DFT results

compound & case & theory & remark & result \\
\hline
O-site N near the a-HfO₂/a-InGaZn₄O₇ interface & 1.7 Å from interface 2 in a-HfO₂, coordinated by 3 Hf & HISS & one site in one model; includes a wider rearrangement of the stack; the same calculation in HSE06 missed its lab check & effective U for charge state 0 -0.57 eV \\
interstitial O in amorphous In-Ga oxide (In:Ga = 3:1) & at a site where it rests at charge 0 as a peroxide ion, with O bonded to In at 2.09 Å, In at 2.23 Å, and O bonded to In at 2.20 Å, In at 2.22 Å & DD-PBE0 & a learned potential made the glass; not checked against measurements, and a related check on crystals missed; a single hole may be bound too weakly; one site in one model & correlation energy U -0.95 eV \\
W on Hf's site near the interface of amorphous HfO2 on monolayer WS2 & 2.3 Å into the amorphous HfO2 from interface 1, at a site bonded to 6 O & HISS & one site in one model; not converged with the cell's size; the same calculation in HSE06 missed its lab check & effective U for charge state +1 0.53 eV \\
Hf on Si's site near the interface of monoclinic HfO2(001) on amorphous SiO2 & 0.9 Å from interface 2 in a-SiO₂, coordinated by 4 O & TASK & one site in one model; the same calculation in HSE06 missed its lab check & effective U for charge state -1 0.75 eV \\
a C vacancy near the interface of SiO2 on the polar faces of 4H-SiC (model 3) & 1.2 Å into the 4H-SiC from interface 1, the Si face, (0001), of 4H-SiC against SiO2, at a site bonded to 4 Si & HISS & one site in one model; the defect moves or rebonds away from this site; the same calculation in HSE06 missed its lab check & effective U for charge state +1 -0.24 eV; effective U for charge state 0 1.61 eV \\
oxygen interstitial close to the amorphous HfO₂/amorphous InGa₃Zn₂O₈ interface & charge-dependent bonding (+2: 2 Hf + 1 O, -2: 3 Hf), 3.4 Å within a-HfO₂ from interface 2 & r2SCAN & one site in one model; includes a wider rearrangement of the stack; the defect moves or rebonds away from this site; not converged with the cell's size; its depth differs with its charge; the same calculation in HSE06 missed its lab check & effective U for charge state 0 0.15 eV \\
interstitial O in amorphous In-Ga-Zn oxide (In:Ga:Zn = 2:3:1) & at a site where it rests at charge 0 as a peroxide ion, with O bonded to Ga at 2.09 Å, In at 2.26 Å, In at 2.42 Å, and O bonded to In at 2.18 Å, In at 2.28 Å & HISS & a learned potential made the glass; not checked against measurements, and a related check on crystals missed; a single hole may be bound too weakly; one site in one model; includes a lasting rearrangement of the glass; a lower form of another sort isn't counted & correlation energy U -0.85 eV \\
a Ga vacancy near the interface of Al2O3 on Ga-terminated GaAs(001) & 9.0 Å into the GaAs from interface 2, the lower cation-terminated (001) face of GaAs against Al2O3, at a site bonded to 4 As & r2SCAN & one site in one model; the defect moves or rebonds away from this site; not converged with the cell's size; the same calculation in HSE06 missed its lab check & effective U for charge state 0 -0.97 eV; effective U for charge state -1 0.54 eV \\
oxygen interstitial close to the amorphous HfO₂/amorphous In₂O₃ interface & charge-dependent bonding (+2: 1 In + 1 O, -2: 3 In), 2.3 Å within a-In₂O₃ from interface 2 & r2SCAN & one site in one model; the defect moves or rebonds away from this site; not converged with the cell's size; its depth differs with its charge; the same calculation in HSE06 missed its lab check & effective U for charge state 0 0.78 eV; effective U for charge state -1 -0.18 eV \\
oxygen vacancy (V_O) in the vicinity of the β-Ga₂O₃(-201)/amorphous SiO₂ interface & mixed Ga/Si coordination (2 Ga, 1 Si), 0.4 Å inside a-SiO₂ from interface 2 & r2SCAN & one site in one model; the same calculation in HSE06 missed its lab check & effective U for charge state +1 0.26 eV \\
an N vacancy near the interface of SiO2 on GaN(1-100) & 4.4 Å into the GaN from interface 1, at a site bonded to 4 Ga & r2SCAN & one site in one model; the same calculation in HSE06 missed its lab check & effective U for charge state +2 0.00 eV; effective U for charge state +1 2.42 eV; effective U for charge state 0 0.23 eV \\
interstitial O near the interface of Al2SiO5 on GaN(0001) & 0.0 Å into the amorphous Al2SiO5 from interface 2, the N face, (000-1), of GaN against Al2SiO5, bonded to 1 Al + 3 Ga at charge +2, bonded to 1 Ga + 2 Si at charge -2 & TASK & one site in one model; its depth differs with its charge; the same calculation in HSE06 missed its lab check & effective U for charge state 0 2.53 eV \\
interstitial H near the interface of amorphous HfO2 on amorphous Al2O3 & 1.1 Å into the amorphous Al2O3 from interface 1, bonded to 1 O at charge +1, bonded to 1 Al + 1 Hf at charge -1 & HISS & one site in one model; its depth differs with its charge; the same calculation in HSE06 missed its lab check & effective U for charge state 0 -3.28 eV \\
an O vacancy near the interface of HfO2/SiO2 on Si(110) & 0.3 Å into the amorphous SiO2 from interface 2, the first interface of SiO2 with HfO2, at a site bonded to 1 Hf + 1 Si & HISS & one site in one model; includes a wider rearrangement of the stack; not converged with the cell's size; the same calculation in HSE06 missed its lab check & effective U for charge state +1 -1.49 eV \\
Ga-on-Si substitution near the SiO₂/polar Al₀.₂₅Ga₀.₇₅N interfaces & 5.8 Å inside the a-SiO₂ layer, measured from interface 2 with the N-face (000-1) of Al₀.₂₅Ga₀.₇₅N, site bonded to 4 O atoms & HISS & one site in one model; includes a wider rearrangement of the stack; involves a charge at which the stack's own anions bond to each other; the same calculation in HSE06 missed its lab check & effective U for charge state 0 -0.14 eV \\
interstitial H near the interface of HfO2 on In-terminated InAs(001) & 6.2 Å into the InAs from interface 1, the upper cation-terminated (001) face of InAs against HfO2, bonded to 1 As at charge +1, bonded to 1 In at charge -1 & HISS & one site in one model; its depth differs with its charge; the same calculation in HSE06 missed its lab check & effective U for charge state 0 -0.70 eV \\
O-vacancy defect close to the Al₂O₃ (amorphous)/ZnO(11-20) heterointerface & mixed Al/Zn coordination (2 Al, 1 Zn), 0.8 Å inside a-Al₂O₃ from interface 2 & TASK & one site in one model; includes a wider rearrangement of the stack; not converged with the cell's size; a lower structure may be missing; the same calculation in HSE06 missed its lab check & effective U for charge state +1 -1.12 eV \\
In on Si's site near the interface of amorphous SiO2 on amorphous InGaZnO4 & 2.1 Å into the amorphous SiO2 from interface 2, at a site bonded to 4 O & HSE06 & one site in one model; includes a wider rearrangement of the stack; involves a charge at which the stack's own anions bond to each other; not converged with the cell's size; this method missed its lab check & effective U for charge state 0 -0.64 eV \\
O_i in amorphous InGaZnO₄ & at a site where it rests at charge 0 as a peroxide ion, with O bonded to Ga at 2.05 Å, and O bonded to In at 2.15 Å, In at 2.21 Å, In at 2.65 Å & HSE06 & a learned potential made the glass; not checked against measurements, and a related check on crystals missed; a single hole may be bound too weakly; one site in one model; includes a lasting rearrangement of the glass & correlation energy U -0.68 eV \\
interstitial O in amorphous In-Zn oxide (In:Zn = 1:3) & at a site where it rests at charge 0 as a peroxide ion, with O bonded to Zn at 1.98 Å, Zn at 2.04 Å, Zn at 2.42 Å, and O bonded to Zn at 1.98 Å, Zn at 2.04 Å & HSE06 (relaxed in HSE06) & a learned potential made the glass; not checked against measurements, and a related check on crystals missed; one site in one model; includes a lasting rearrangement of the glass & correlation energy U -0.99 eV \\
vacant Ga site near the interface of pseudomorphic Al₀.₂₅Ga₀.₇₅N on GaN(0001) & 4.2 Å into Al₀.₂₅Ga₀.₇₅N off interface 1, where GaN presents its Ga face (0001) to Al₀.₂₅Ga₀.₇₅N, 4×N coordination & HISS & one site in one model; the defect moves or rebonds away from this site; not converged with the cell's size; the same calculation in HSE06 missed its lab check & effective U for charge state +3 0.88 eV \\
oxygen at an interstitial site near the junction of orthorhombic-phase Hf₀.₅Zr₀.₅O₂(100) and amorphous SiO₂ & 4.8 Å from interface 1 in a-SiO₂, bonded to 2 Si for q = 0 and to 2 Si for q = -2 & TASK & one site in one model; the defect moves or rebonds away from this site; its depth differs with its charge; the same calculation in HSE06 missed its lab check & effective U for charge state -1 0.27 eV \\
O interstitial near the SiO₂/Si₃N₄ interface & 0.5 Å from interface 2 in a-SiO₂, bonded to 2 Si for q = +2 and to 2 Si for q = -2 & TASK & one site in one model; includes a wider rearrangement of the stack; the defect moves or rebonds away from this site; not converged with the cell's size; the same calculation in HSE06 missed its lab check & effective U for charge state +1 0.62 eV \\
O interstitial in amorphous In-Ga-Zn-O (In:Ga:Zn = 3:2:1) & at a site where it sits at charge 0 as a peroxide ion, one O bonded to In at 2.28, 2.43 and 2.49 Å, the other O to In at 2.14, 2.20 and 2.43 Å & HISS & a learned potential made the glass; not checked against measurements, and a related check on crystals missed; a single hole may be bound too weakly; one site in one model; a lower form of another sort isn't counted & correlation energy U -0.22 eV \\